First-principles data

- DB_N (Si–N–Si site) in the vicinity of the SiO2-on-Si3N4 interface, 4.4 angstroms inside the Si3N4 (amorphous) from interface 1: HSE06 (remark: one site in one model; the glass itself may hold the carrier; this method missed its lab check) ε(+1/0) − E_VBM, a-Si3N4 0.15 eV
- unsaturated bond on a Ga atom bonded to three N atoms, close to the interface of Si3N4 on the polar faces of GaN, distance from interface 1 0.6 Å, within GaN, (0001) Ga-face in contact with Si3N4: HSE06 (remark: one site in one model; this method failed its lab check on Si and SiC) ε(0/-1) − E_VBM, a-Si3N4 2.58 eV, E_CBM(a-Si3N4) − ε(0/-1) 1.87 eV